Crystal & Space group & Case & Theory & Remark & log10 of the vacancy concentration per host atom required to trap 50% of the Cl at 100 °C & log10 of the vacancy concentration per host atom required to trap 50% of the Cl at 400 °C & log10 of the vacancy concentration per host atom required to trap 50% of the Cl at 800 °C \\
\hline
NiAl & Pm-3m & Cl trapped at a vacancy of Ni & DFT (r2SCAN) & not checked against measurements; the small cell strains the interstitial, raising its energy & -42.7 & -23.9 & -15.3 \\
ruthenium monosilicide & #221 & Cl bound to the Ru vacancy & DFT (r2SCAN) & not checked against measurements; the small cell strains the interstitial, raising its energy & -61.9 & -35.0 & -22.5 \\
platinum & #225 & vacancy-trapped chlorine & RPBE on rescaled r2SCAN geometries & not checked against measurements; run without spin, though r2SCAN would give the crystal moments; the small cell strains the interstitial, raising its energy & -42.4 & -24.2 & -15.7 \\
scandium trialuminide & #221 & Cl bound to the Al vacancy & RPBE on rescaled r2SCAN geometries & not checked against measurements & -44.1 & -24.8 & -15.8 \\
purple gold & #225 & Cl bound to the Al vacancy & PBEsol on rescaled r2SCAN geometries & not checked against measurements & -31.6 & -17.3 & -10.6 \\
titanium mononitride & #225 & Cl bound to the Ti vacancy & DFT (r2SCAN) & not checked against measurements; the small cell strains the interstitial, raising its energy & -35.9 & -19.8 & -12.4 \\
ScAl & #221 & Cl bound to the Al vacancy & PBEsol on rescaled r2SCAN geometries & not checked against measurements & -28.9 & -16.4 & -10.6 \\
TaC & Fm-3m & Cl trapped at a vacancy of C & RPBE on rescaled r2SCAN geometries & not checked against measurements; the small cell strains the interstitial, raising its energy & -69.3 & -38.1 & -23.6 \\
PtAl2 & Fm-3m & Cl trapped at a vacancy of Pt & DFT (r2SCAN) & not checked against measurements; a lower, broken-up form of the interstitial isn't counted & -55.8 & -30.6 & -19.0 \\
titanium disilicide & #70 & Cl bound to the Ti vacancy & r2SCAN+rVV10 on rescaled r2SCAN geometries & not checked against measurements & -37.4 & -21.1 & -13.5 \\
nickel monosilicide & #62 & Cl bound to the Ni vacancy & DFT (r2SCAN) & not checked against measurements; the small cell strains the interstitial, raising its energy & -28.4 & -15.9 & -10.1 \\
metallic rhodium & #225 & vacancy-trapped chlorine & DFT (r2SCAN) & not checked against measurements; the small cell strains the interstitial, raising its energy & -61.5 & -35.1 & -22.9 \\
Ru$_{2}$Al$_{3}$ & #139 & Cl bound to the Al vacancy, lowest-energy Al site & DFT (r2SCAN) & not checked against measurements & -62.3 & -34.8 & -22.1 \\